Computed values

We ran DD-PBE0 on HSE06 geometries on aluminum-site hafnium next to an aluminum vacancy (HfAl–VAl) in θ-alumina in C2/m (charge +1, spin 3/2, on the Al site with 4 O at a mean 1.77 Å and the Al site with 4 O at a mean 1.77 Å, about Cs symmetry, nucleus: Al with 6 O at 1.87 to 2.00 Å, 1.89 Å from the atom with the most spin, mean of 2 alike) (remark: the ground state is unsure) and found that its ²⁷Al C_Q is 3.14 MHz and its Voronoi atomic spin population ρ is -0.005 electrons.

When aluminum-site zirconium next to a nitrogen vacancy (ZrAl–VN) in aluminum nitride (charge -1, spin 1/2, about Cs symmetry, nucleus: Al with 4 N at 1.87 to 1.90 Å, 3.32 Å from the atom with the most spin, mean of 2 alike) is calculated with r²SCAN on HSE06 geometries, the ²⁷Al C_Q is 1.93 MHz and the Voronoi atomic spin population ρ is 0.002 electrons.